* Cs4KAg3F12 (I4/mmm): DFT-r2SCAN n-type DOS effective mass 3.5 m_0, conduction band effective density of states Nc at 300 K 1.6e+20 cm⁻³, CB1–CB2 separation within the CBM spin channel 0.07 eV, hole effective mass 2.2 m_0, density-of-states mass md* for holes 5.2 m_0, effective density of states for holes at T = 300 K 3e+20 cm⁻³
* Pu₃FeK₂O₁₂ (C2/m): DFT-r2SCAN n-type DOS effective mass 5.1 m_0, conduction band effective density of states Nc at 300 K 2.9e+20 cm⁻³, CB1–CB2 separation within the CBM spin channel 0.00 eV, separation between Ec↑ and Ec↓ 0.10 eV, hole effective mass 4.9 m_0, density-of-states mass md* for holes 5.1 m_0
* PaFr₂Cl₆ (P3̄m1): r2SCAN+rVV10 n-type DOS effective mass 11 m_0, conduction band effective density of states Nc at 300 K 9.6e+20 cm⁻³, CB1–CB2 separation within the CBM spin channel 0.00 eV, separation between Ec↑ and Ec↓ 0.40 eV, density-of-states mass md* for holes 19 m_0, effective density of states for holes at T = 300 K 2.1e+21 cm⁻³
* AgRb₃F₇ (P4/mbm): DFT-r2SCAN n-type DOS effective mass 24 m_0, conduction band effective density of states Nc at 300 K 3e+21 cm⁻³, CB1–CB2 separation within the CBM spin channel 0.00 eV, hole effective mass 6.9 m_0, density-of-states mass md* for holes 23 m_0, effective density of states for holes at T = 300 K 2.8e+21 cm⁻³
* Ho₂O₂(SO₄) (holmium oxysulfate) (C2/c): DFT-r2SCAN n-type DOS effective mass 1.2 m_0, conduction band effective density of states Nc at 300 K 3.3e+19 cm⁻³, energy distance from the lowest conduction band to the next 0.37 eV, hole effective mass 2.3 m_0, density-of-states mass md* for holes 12 m_0, effective density of states for holes at T = 300 K 1.1e+21 cm⁻³
* AgCoCl3 (C2/c): r2SCAN+U+rVV10 n-type DOS effective mass 6.8 m_0, conduction band effective density of states Nc at 300 K 4.4e+20 cm⁻³, CB1–CB2 separation within the CBM spin channel 0.00 eV, hole effective mass 3.7 m_0, density-of-states mass md* for holes 6.7 m_0, effective density of states for holes at T = 300 K 4.3e+20 cm⁻³
* Cr₂Tl₂GeS₆ (C2/m): DFT-r2SCAN n-type DOS effective mass 3.8 m_0, conduction band effective density of states Nc at 300 K 1.9e+20 cm⁻³, CB1–CB2 separation within the CBM spin channel 0.08 eV, hole effective mass 0.66 m_0, density-of-states mass md* for holes 1.7 m_0, effective density of states for holes at T = 300 K 5.6e+19 cm⁻³
* C₁₀H₁₂Br₂O₂ (P1̄): r2SCAN+rVV10 n-type DOS effective mass 5.3 m_0, conduction band effective density of states Nc at 300 K 3e+20 cm⁻³, energy distance from the lowest conduction band to the next 0.02 eV, hole effective mass 3.6 m_0, density-of-states mass md* for holes 3.2 m_0, effective density of states for holes at T = 300 K 1.4e+20 cm⁻³
* PaCrHg₂O₆ (R3̄): r2SCAN+U n-type DOS effective mass 0.65 m_0, conduction band effective density of states Nc at 300 K 1.3e+19 cm⁻³, CB1–CB2 separation within the CBM spin channel 0.72 eV, hole effective mass 2.7 m_0, density-of-states mass md* for holes 4.3 m_0, effective density of states for holes at T = 300 K 2.3e+20 cm⁻³
* HgCa₂NaF₈ (Pmmm): DFT-r2SCAN n-type DOS effective mass 17 m_0, conduction band effective density of states Nc at 300 K 1.8e+21 cm⁻³, CB1–CB2 separation within the CBM spin channel 4.23 eV, hole effective mass 3.1 m_0, density-of-states mass md* for holes 13 m_0, effective density of states for holes at T = 300 K 1.2e+21 cm⁻³
* NiAgLi₂Cl₆ (P1): r2SCAN+U n-type DOS effective mass 3.6 m_0, conduction band effective density of states Nc at 300 K 1.7e+20 cm⁻³, CB1–CB2 separation within the CBM spin channel 2.24 eV, hole effective mass 4.9 m_0, density-of-states mass md* for holes 5.4 m_0, effective density of states for holes at T = 300 K 3.2e+20 cm⁻³
* IrNa₂H₅ (Pnma): DFT-r2SCAN n-type DOS effective mass 4.4 m_0, conduction band effective density of states Nc at 300 K 2.3e+20 cm⁻³, energy distance from the lowest conduction band to the next 0.00 eV, hole effective mass 15 m_0, density-of-states mass md* for holes 17 m_0, effective density of states for holes at T = 300 K 1.7e+21 cm⁻³
* NpBe₂TlCl₈ (R3̄): r2SCAN+rVV10 n-type DOS effective mass 21 m_0, conduction band effective density of states Nc at 300 K 2.4e+21 cm⁻³, CB1–CB2 separation within the CBM spin channel 0.12 eV, separation between Ec↑ and Ec↓ 0.80 eV, density-of-states mass md* for holes 12 m_0, effective density of states for holes at T = 300 K 9.9e+20 cm⁻³
* TiMn₂S₄ (C2/m): DFT-r2SCAN n-type DOS effective mass 1.2 m_0, conduction band effective density of states Nc at 300 K 3.2e+19 cm⁻³, CB1–CB2 separation within the CBM spin channel 0.77 eV, hole effective mass 1.2 m_0, density-of-states mass md* for holes 4.5 m_0, effective density of states for holes at T = 300 K 2.4e+20 cm⁻³
* C₆S₄I₄ (P1̄): r2SCAN+rVV10 n-type DOS effective mass 4.2 m_0, conduction band effective density of states Nc at 300 K 2.2e+20 cm⁻³, energy distance from the lowest conduction band to the next 0.07 eV, hole effective mass 3.2 m_0, density-of-states mass md* for holes 4.0 m_0, effective density of states for holes at T = 300 K 2e+20 cm⁻³
* MnPbCl₅ (C2/c): r2SCAN+U+rVV10 n-type DOS effective mass 7.9 m_0, conduction band effective density of states Nc at 300 K 5.6e+20 cm⁻³, CB1–CB2 separation within the CBM spin channel 2.19 eV, hole effective mass 1.3 m_0, density-of-states mass md* for holes 1.4 m_0, effective density of states for holes at T = 300 K 4.4e+19 cm⁻³
* Si₂H₂S₃ (P4̄2₁c): r2SCAN+rVV10 n-type DOS effective mass 0.91 m_0, conduction band effective density of states Nc at 300 K 2.2e+19 cm⁻³, energy distance from the lowest conduction band to the next 0.27 eV, hole effective mass 3.0 m_0, density-of-states mass md* for holes 5.1 m_0, effective density of states for holes at T = 300 K 2.9e+20 cm⁻³
* CdAu2Br4 (I-42m): r2SCAN+rVV10 n-type DOS effective mass 0.21 m_0, conduction band effective density of states Nc at 300 K 2.4e+18 cm⁻³, energy distance from the lowest conduction band to the next 2.69 eV, hole effective mass 1.4 m_0, density-of-states mass md* for holes 2.2 m_0, effective density of states for holes at T = 300 K 8.2e+19 cm⁻³
* U₂PdS₄ (Fdd2): DFT-r2SCAN n-type DOS effective mass 4.4 m_0, conduction band effective density of states Nc at 300 K 2.3e+20 cm⁻³, CB1–CB2 separation within the CBM spin channel 0.00 eV, separation between Ec↑ and Ec↓ 0.93 eV, hole effective mass 2.8 m_0, density-of-states mass md* for holes 2.6 m_0
* HgAg₂SrBr₆ (R3): r2SCAN+rVV10 n-type DOS effective mass 0.37 m_0, conduction band effective density of states Nc at 300 K 5.6e+18 cm⁻³, energy distance from the lowest conduction band to the next 1.97 eV, hole effective mass 1.5 m_0, density-of-states mass md* for holes 4.9 m_0, effective density of states for holes at T = 300 K 2.7e+20 cm⁻³
* C₇H₁₁LaN₁₀O₆ (I2₁2₁2₁): r2SCAN+rVV10 n-type DOS effective mass 10 m_0, conduction band effective density of states Nc at 300 K 8e+20 cm⁻³, energy distance from the lowest conduction band to the next 0.02 eV, hole effective mass 8.6 m_0, density-of-states mass md* for holes 6.4 m_0, effective density of states for holes at T = 300 K 4.1e+20 cm⁻³
* Cr₂Tl₂GeSe₆ (C2/m): r2SCAN+rVV10 n-type DOS effective mass 2.3 m_0, conduction band effective density of states Nc at 300 K 8.8e+19 cm⁻³, CB1–CB2 separation within the CBM spin channel 0.09 eV, hole effective mass 0.51 m_0, density-of-states mass md* for holes 1.2 m_0, effective density of states for holes at T = 300 K 3.1e+19 cm⁻³
* HgTlICl₂ (P2₁/m): r2SCAN+rVV10 n-type DOS effective mass 1.4 m_0, conduction band effective density of states Nc at 300 K 4.1e+19 cm⁻³, energy distance from the lowest conduction band to the next 0.26 eV, hole effective mass 2.1 m_0, density-of-states mass md* for holes 6.5 m_0, effective density of states for holes at T = 300 K 4.1e+20 cm⁻³
* Ca2CmO4 (Pbam): DFT-r2SCAN n-type DOS effective mass 3.7 m_0, conduction band effective density of states Nc at 300 K 1.8e+20 cm⁻³, CB1–CB2 separation within the CBM spin channel 0.19 eV, hole effective mass 3.0 m_0, density-of-states mass md* for holes 6.6 m_0, effective density of states for holes at T = 300 K 4.2e+20 cm⁻³